In3NPSb (space group Cm) by HISS → mean density of states in a window of roughly ±0.4 eV centred on EF 0.086 states/eV per atom
AgMg4Pt2 (space group R-3m, No. 166), substitutional Cu impurity at the Ag site, 1 out of 4 by r²SCAN+rVV10 → mean density of states in a window of roughly ±0.4 eV centred on EF 0.327 states/eV per atom